DFT results

InTaN₂ (P4/nmm) | HSE | computed band gap 0.00 eV
Li5IrPd4In6 (F-43m) | HSE | computed band gap 0.00 eV
Rb2Bi2Hf3S10 (P42/m) | r2SCAN+rVV10 | computed band gap 1.67 eV
Ho₄GaSbS₉ (Aea2) | HSE (remark: 4f levels left out) | computed band gap 3.16 eV